DFT results

## AsCaGe₂P (P2/m)
r2SCAN+rVV10 results
bulk modulus: 58 GPa

## Co₂HgPt₈Zn (I4/mmm)
DFT (PBEsol) results
bulk modulus: 241 GPa